Computed values

ScTi2VRu8Ge3As (space group P4/mmm, No. 123), non-spin-polarized by r2SCAN => density 9.69 g/cm³, cohesive energy 5.79 eV/atom, states at Fermi level 0.515 per eV per atom